DFT results

Ga₈Sb₇P (P3m1, No. 156)
functional: vdW-DF2
E_mix (ref. GaP and GaSb, both P63mc): 23.44 meV per atom